Relaxed structures from a DFT study of the reaction Si3H8* → SiH3SiHSiH3* + H* on Si-terminated tetragonal WSi2(112) precovered with 9.6 CO per nm²

They can include metastable forms and reference structures, such as a clean host or a free molecule. Learned potentials proposed many of the starting structures, and made any amorphous part.

A slab (C12O12Si60W24), relaxed in rev-vdW-DF2 with the first 48 atoms held:
108
Lattice="12.8777 0 0 -3.2607 9.6582 0 0 0 27.5" pbc="T T F"
Si 3.079 3.092 6
Si 9.518 3.092 6
Si -0.154 6.311 6
Si 6.285 6.311 6
Si 3.051 9.531 6
Si 9.49 9.531 6
Si 5.51 2.3 6.67
Si 11.949 2.3 6.67
Si 2.276 5.519 6.67
Si 8.715 5.519 6.67
Si -0.957 8.739 6.67
Si 5.482 8.739 6.67
W 1.479 1.485 7.322
W 7.918 1.485 7.322
W 4.685 4.705 7.322
W 11.124 4.705 7.322
W 1.451 7.924 7.322
W 7.89 7.924 7.322
Si 3.887 0.671 7.973
Si 10.326 0.671 7.973
Si 0.654 3.89 7.973
Si 7.093 3.89 7.973
Si 3.86 7.109 7.973
Si 10.299 7.109 7.973
Si 3.085 3.098 8.643
Si 9.524 3.098 8.643
Si -0.148 6.317 8.643
Si 6.29 6.317 8.643
Si 3.057 9.537 8.643
Si 9.496 9.537 8.643
W 5.493 2.283 9.294
W 11.932 2.283 9.294
W 2.26 5.503 9.294
W 8.699 5.503 9.294
W -0.973 8.722 9.294
W 5.465 8.722 9.294
Si 1.462 1.468 9.946
Si 7.901 1.468 9.946
Si 4.668 4.688 9.946
Si 11.107 4.688 9.946
Si 1.435 7.907 9.946
Si 7.874 7.907 9.946
Si 3.893 0.676 10.616
Si 10.332 0.676 10.616
Si 0.66 3.896 10.616
Si 7.099 3.896 10.616
Si 3.866 7.115 10.616
Si 10.304 7.115 10.616
W 9.511 3.093 11.246
W 9.503 9.527 11.225
W 3.065 3.109 11.313
W -0.159 6.294 11.302
W 6.29 6.325 11.331
W 3.035 9.513 11.259
Si 5.46 2.285 11.926
Si 2.247 5.515 11.931
Si -0.939 8.695 11.945
Si 5.448 8.718 11.923
Si 11.845 2.261 12.022
Si 8.714 5.438 12.041
Si 7.943 7.968 12.433
Si 1.506 1.51 12.542
Si 8.03 1.582 12.608
Si 11.154 4.652 12.613
Si 4.658 4.674 12.719
Si 1.532 8.04 12.818
W 10.355 0.592 13.248
W 3.868 0.708 13.283
W 0.682 3.912 13.321
W 7.026 3.985 13.315
W 3.87 7.043 13.326
W 10.35 7.077 13.309
Si -0.109 6.393 13.793
Si 6.25 6.443 13.874
Si 3.089 2.959 13.955
Si 6.236 1.513 14.242
Si 4.722 9.309 14.237
Si -0.409 1.491 14.368
Si -1.695 9.382 14.373
Si 2.347 5.496 14.625
Si 8.712 8.572 14.585
Si 8.748 5.338 14.749
Si 9.19 2.182 15.017
C 6.272 4.16 15.162
C -2.07 6.62 15.223
C 7.349 7.339 15.242
C 4.103 0.374 15.266
C 0.19 3.974 15.278
C 3.914 7.146 15.329
C 1.091 6.656 15.483
C 10.492 1.038 15.687
C 3.097 4.099 15.669
C 9.577 3.936 15.803
Si 6.465 8.993 15.776
O 11.741 1.592 15.942
C 7.374 1.694 15.894
O 8.011 6.329 15.962
C -2.719 9.14 16.088
O 5.867 4.291 16.246
O 4.239 0.271 16.415
O -0.005 4.061 16.418
O -1.826 6.448 16.351
O 0.844 7.203 16.5
O 3.972 7.171 16.498
O 3.148 3.659 16.771
O 9.819 4.001 16.981
O 7.192 1.709 17.069
O -2.693 9.221 17.258
